DFT results

formula  symmetry  system  theory  remark  result
RhCp(cod)/NH3 thermal ALD process for Rh on Rh(211)  -  doses: 10 Pa for 2 s then 100 Pa for 10 s, with 5 s purges, cod: 1,5-cyclooctadiene  a mean-field microkinetic model on optB88-vdW//rev-vdW-DF2 (worse than guessing on published processes)  this model missed its lab check; every site acts as a step edge in the model; the precursor already loosens a ligand as it lands; the model has no sink for the precursor's carbon, so any that stays limits growth; self-limited growth  net Rh deposition per ALD cycle at 400 °C 1.3 atoms/nm²
monoclinic hafnium oxide  P21/c, monoclinic  rhodium interstitial defect, net magnetization 1 μB (q = 0), 0 μB (q = -1)  DD-r²SCAN  one charge is never the lowest (negative U); a lower electronic state was found; such values missed their lab check  vertical defect-to-conduction-band transition energy, initial charge -1 3.22 eV
clean Ru(0001)  -  N atom (bonded to 2 C and Hf, and to Ru of the surface; one of 3 alike) of intact adsorbed HfCp(NMe2)3, 0.99 nm⁻² coverage  r²SCAN+rVV10  -  internuclear distance of the nitrogen-carbon bond 1.46 Å; internuclear distance of the nitrogen-hafnium bond 2.17 Å; r(N_ads–Ru_surf) 2.20 Å; height z (z = 0 at the top heavy atom of the adsorbate-free surface) 2.3 Å
Zr5Sn4  P63/mcm, hexagonal  cell and coordinates from the r²SCAN meta-GGA  DFT (r2SCAN)  -  ρ₀λ product along a (constant mean free path approximation) 32.9 ×10⁻¹⁶ Ω m²; c-axis ρ₀λ figure of merit in the constant-mean-free-path approximation 15.1 ×10⁻¹⁶ Ω m²; resistivity-mean free path product ρλ in the constant-λ approximation (from the orientationally averaged conductivity) 23.6 ×10⁻¹⁶ Ω m²
elementary step *SiF → *F + *Si on Mo(110)  -  -  optB88-vdW//rev-vdW-DF2  the same calculation in rev-vdW-DF2 missed its lab check  transition-state energy relative to the adsorbed reactant 1.02 eV
amorphous indium zinc oxide with an atomic In:Zn ratio of 1:1  -  In atom (bonded to 6 O at 2.11 to 2.34 Å), undefected host, quenched structure no. 4  LAK on r²SCAN geometries  such values missed their lab check, which had only other elements; a learned potential made the glass  ¹¹⁵In nuclear quadrupole coupling constant (C_Q) -111 MHz
a-In–Ga–Zn–O with cation ratio In:Ga:Zn = 5:1:3  -  O vacancy (charge +1; the missing O was bonded to 4 In; nearest metals In at 2.0 Å, In at 2.0 Å, In at 2.3 Å, In at 3.6 Å and In at 3.7 Å)  hybrid DFT (HSE06)  not checked against measurements; a learned potential made the glass; it may ionize in a larger cell  energy measured from the midpoint of the two neighbouring charge states' energies (never thermodynamically stable if positive) 0.84 eV
gaseous RhBr3⁻  -  quartet, anion of: rhodium tribromide  PBE0-D3(BJ)//ωB97X-D3(BJ)  a ground state's spin is unsure  electronic energy of the doublet relative to the quartet 0.15 eV
a-In–Ga–Zn–O with cation ratio In:Ga:Zn = 2:1:1  -  In atom (bonded to 6 O; 3.72 Å from the defect) at an O vacancy holding one H (charge -1; as H on metal; the missing O was bonded to 2 In and 1 Ga; nearest metals Ga at 1.5 Å, In at 1.7 Å, In at 2.3 Å, Ga at 3.8 Å and In at 3.9 Å)  DFT (r2SCAN)  not checked against measurements; a learned potential made the glass; metals trap two of the electrons, and in HSE06 such forms are almost never as stable as charge +1; without the cell's charged background, about 0.2 eV higher per unit of positive charge; with the core hole its sign may differ  initial-state indium 1s core-electron binding energy minus its mean value in the film without defects 0.06 eV; In 1s BE shift (initial state only, same atom, defective minus pristine) -0.06 eV
cubic Y2O3  Ia-3  Zr on Y's site, in its lowest form at each charge  DFT (r2SCAN)  not checked against measurements  relaxation volume in charge state 0 -4.8 Å3
alpha-quartz silica  P3221, trigonal  bromine dopant on an oxygen site, charge +1, atom: Si with 3 O at 1.58 to 1.59 Å and 1 Br at 2.30 Å, 2.3 Å from the defect  PBEsol ΔSCF on r²SCAN geometries  such values missed their lab check; the frozen core may make Si's shifts 10 to 20% too large  Si 2p binding energy shift with respect to the pristine bulk 1.35 eV
gas-phase reaction MoI3 + NH3 → MoI2(NH2) + HI  -  -  ωB97M-V//PBE0-D3(BJ)  not checked against measurements  reaction enthalpy at 298 K 43.4 kJ/mol; reaction Gibbs free energy at 298 K and 1 bar 41 kJ/mol; reaction Gibbs free energy at 500 K and 1 bar 37 kJ/mol; reaction Gibbs free energy at 700 K and 1 bar 33 kJ/mol
reaction Ta(CH3C(CH2)(CH3)N)(N(CH3)2)3* → Ta(N(CH3)2)3* + CH3C(CH2)(CH3)N* on Si-terminated TaSi2(10-12)  -  -  optB88-vdW//rev-vdW-DF2  this method puts whole depositions too far uphill  surface reaction energy ΔE, each adsorbate in its own cell -1.33 eV
gas-phase dissociative ionization e⁻ + SiF(OMe)3 → Si(OMe)3 + F⁺ + 2 e⁻  -  -  ωB97M-V//ωB97X-D3(BJ)  not checked against measurements  minimum energy thermochemically required for the reaction at 0 K 24.53 eV
4H-silicon carbide  -  carbon self-interstitial, M_tot = 2 μ_B at q = 0, M_tot = 1 μ_B at q = -1, metastable state at q = -1  HISS  the spin is unsure; such values missed their lab check  relaxation energy in charge state 0, from the equilibrium geometry of charge state -1 0.40 eV; S_HR in charge state 0, from the geometry of charge state -1 4.6; effective vibrational energy ħΩ of the charge 0 state along the 0/-1 configuration coordinate 80 meV; relaxation energy in charge state -1, from the equilibrium geometry of charge state 0 0.37 eV; S_HR in charge state -1, from the geometry of charge state 0 4.3; effective vibrational energy ħΩ of the charge -1 state along the 0/-1 configuration coordinate 80 meV
hydrogen-terminated Si0.5Ge0.5 (100)-(2×1) with singly capped dimer atoms, modified by adding 3.3 × 10¹⁴ cm⁻² of HF  -  recoil ejection of SiF3 from the surface, single trajectory, recoil energy 4.517 eV, whole SiF3 group kicked along the outward surface normal, 1 Si–Ge bond to the surface, group's Si atom 1.40 Å below the topmost atom, 1.22 nm² cell, 0 K  r²SCAN molecular dynamics  -  net rise of the SiF3 over the first 16.3 fs 0.51 Å; net rise of the SiF3 over the first 34.3 fs 1.02 Å; net rise of the SiF3 over the first 55.3 fs 1.52 Å; net rise of the SiF3 over the first 80.8 fs 2.01 Å; net rise of the SiF3 over the first 115.3 fs 2.51 Å; net rise of the SiF3 over the first 164.8 fs 3.01 Å
V_In–2H complex near the interface of a-HfO2 on a-In3GaZn2O8  -  3.2 Å into the a-In3GaZn2O8 from interface 1  hybrid DFT (HSE06)  one site in one model; not checked against measurements  total binding energy with respect to 2 isolated H atoms (positive = stable), with the charge state held at -1 8.88 eV; binding energy of 2 H relative to free atoms (positive = bound), with the Fermi level at midgap of amorphous In3GaZn2O8 8.88 eV; binding energy of 2 H relative to free atoms (positive = bound), with the Fermi level at the conduction band minimum of amorphous In3GaZn2O8 7.83 eV
LaPtGe  I41md  r2SCAN structure  LAK + Boltzmann transport with a constant mean free path  not checked against measurements  transverse orbital magnetoresistance ratio averaged over three axes for field times mean free path of 100 T nm 1.4 %; transverse orbital magnetoresistance ratio averaged over three axes for field times mean free path of 1000 T nm 41 %; relative resistivity change from orbital motion in a longitudinal magnetic field, averaged over three axes at Bℓ = 100 T nm 0.35 %; relative resistivity change from orbital motion in a longitudinal magnetic field, averaged over three axes at Bℓ = 1000 T nm 9.4 %
isolated neutral Rb–Ru atom pair  -  lowest state found, classical two-body scattering using the repulsive portion of V(R), COM collision energy  scalar-relativistic r²SCAN  not checked against measurements  transport cross-section σ_tr at E = 100 eV 4.67 Å²; transport cross-section σ_tr at E = 300 eV 3.02 Å²; transport cross-section σ_tr at E = 1000 eV 1.68 Å²; transport cross-section σ_tr at E = 3000 eV 0.873 Å²
a-In–Ga–Zn–O with cation ratio In:Ga:Zn = 2:3:1  -  Ga atom (bonded to 5 O; to 4 O without the defect; 3.88 Å from the defect) at an O vacancy holding one H (charge -1; as H on metal; the missing O was bonded to 1 In, 2 Ga and 1 Zn; nearest metals Zn at 1.5 Å, Ga at 1.8 Å, Ga at 2.1 Å, Zn at 2.6 Å and In at 3.6 Å)  HSE06 on r²SCAN geometries  such values missed their lab check; a learned potential made the glass; metals trap two of the electrons, and in HSE06 such forms are almost never as stable as charge +1  quadrupole interaction constant C_Q of the ⁷¹Ga nucleus -12.5 MHz
reaction MoO2Br2* + Si* → MoO2Br* + SiBr* on Si-terminated tetragonal MoSi2(112) precovered with 12.1 O per nm²  -  periodic surface cell of 1.24 square nanometres  optB88-vdW//rev-vdW-DF2  the same calculation in rev-vdW-DF2 missed its lab check on clean surfaces' barriers; the surface itself rearranges; the layer rearranges into a higher form than its reference, and a lower one may exist; it may split as it lands; the layer has a lower arrangement that the search missed; the barrier may be too high, as the path starts above the reactants' lowest state; the saddle has no imaginary mode on a rigid slab; may include a further rebuilding of the surface  activation barrier with respect to the separately adsorbed reactants 2.85 eV
gas-phase dissociative electron attachment e⁻ + AlCpH → AlH⁻ + Cp  -  -  CCSD(T)//ωB97X-D3(BJ)  not checked against measurements  minimum energy thermochemically required for the reaction at 0 K 1.88 eV
interstitial K in porous organosilicate glass (SiCOH) (methyl:Si ratio 2:3)  -  charge q = +1, average of all cells  HSE06 on r²SCAN geometries  not checked against measurements; the glass is a bond-switching model  activation barrier for moving 10 Å from the ground-state site 0.44 eV
reaction [In(H2O)6]³⁺ + C6H12NO4⁻ ⇌ [In(C6H12NO4)(H2O)3]²⁺ + 3 H2O in aqueous solution  -  ligand, in any protonation state: bicinate  PBE0-D3(BJ)/SMD//B3LYP-D4 with 12 explicit outer waters  the same calculation in ωB97M-V/SMD missed its lab check; the method's mean absolute error on like measurements is 2.2 log units  log10 K_assoc at T = 25 °C 10.4
a-In–Ga–Zn–O with cation ratio In:Ga:Zn = 4:2:3  -  O atom (bonded to 1 Ga and 3 Zn; 3.37 Å from the defect) at an O vacancy (charge 0; the missing O was bonded to 3 In; nearest metals In at 1.5 Å, In at 2.1 Å, In at 2.5 Å, Zn at 2.8 Å and Zn at 3.3 Å)  DFT (r2SCAN)  not checked against measurements; a learned potential made the glass; with the core hole its sign may differ  initial-state oxygen 1s core-electron binding energy minus its mean value in the film without defects 0.05 eV; O 1s BE shift (initial state only, same atom, defective minus pristine) 0.05 eV
reaction SiBr* + H* → HBr* + Si* on Si-terminated NbSi2(10-12)  -  -  rev-vdW-DF2  not checked against measurements  surface reaction energy ΔE, each adsorbate in its own cell 1.60 eV
a free-standing (011) film of 8 cation layers cut from polar orthorhombic (Pca21) Hf0.5Zr0.5O2  -  polar axis c, Hf and Zr in alternate planes, with 3 H2O taken up on each face per 37 Å² cell  r²SCAN+rVV10  not checked against measurements  mean cation–O bond length for 3-coordinate O on the positively polarized surface 2.09 Å; average Bader charge of 3-fold coordinated O on the positive polar surface -1.31 e; average M–OH bond length for OH attached to 1 metal center at the P+ surface 2.11 Å; average QTAIM charge of OH with 1 cation neighbor at the surface with positive polarization charge -0.70 e; mean distance from OH to its 2 neighboring cations at the surface with positive polarization charge 2.19 Å; mean Bader charge of μ_2-OH on the face at the positive end of the polarization -0.72 e
coherently strained W on Ti(0001)  -  1-ML overlayer  r²SCAN+rVV10  the slab's magnetism may be an artefact  Φ 5.04 eV; minimum first-layer–substrate Ti distance 2.61 Å; layer-resolved Hirshfeld spin moment per atom of the top layer, absolute value 0.00 Bohr magnetons; top-layer d-band center, ε_d − E_F 0.41 eV
[Pd(CH3N5)(OH)(H2O)2]⁺(aq)  -  square planar, singlet, ligand bound by 1 ring N, protonated at ring N; ligand, in any protonation state: 5-aminotetrazolate  B3LYP-D4/C-PCM with no outer waters  -  bond distance d(O–H) for the H with the most positive atomic charge 0.974 Å; vibrational ZPE 342.1 kJ/mol; CN(Pd) 4
alpha-cobalt  -  boron hopping between interstitial positions, path: the lowest for long-range travel within one plane  RPBE  this method missed its lab check  volume of migration, defined as +∂E_m/∂p 1.5 Å3; ∂E_m/∂ε_biax in the (001) plane, tensile strain positive 43 meV/%; (∂E_m/∂ε)_min over orientations, uniaxial stress along [100], tension positive 4 meV/%; maximum strain derivative of the migration barrier over orientations, uniaxial stress along [100] (tensile strain positive) 16 meV/%
gas-phase reaction AlH(CH3)F → AlF + CH4  -  -  ωB97M-V//PBE0-D3(BJ)  not checked against measurements  reaction enthalpy at 298 K 43.5 kJ/mol
bare W(110)  -  tetrakis(ethylmethylamido)hafnium adsorbed on a full inhibitor layer of acetylacetone (enol) (bound by Hacac → C5H7O2* + ½ H2; 2.7 per nm²), 1.48 nm² cell  optB88-vdW//r²SCAN+rVV10  not checked against measurements  energy of molecular adsorption, with negative values meaning bound -1.09 eV